formula; system; functional; remark; Y 3d5/2 core-level binding energy (CLBE, from the surface's pre-adsorption vacuum level, aligned to one measured peak) [eV]
hydroxyl-terminated bixbyite Y2O3(111) with 3.1 bridging OH groups per square nanometer; "surface Y atom (bonded to 5 O, and to S of the adsorbate; 1.5 Å below the adsorbate-free surface's top heavy atom) beside reacted EtSH (split into C2H5S (on Y) and H (on O)), coverage 0.52 per nm²"; PBEsol ΔSCF on r2SCAN+rVV10 geometries; "its lab check passed, but had no case like this; its calibration, in a metal, may not carry over; other products may be lower; less sure for a transition metal in a compound"; 160.12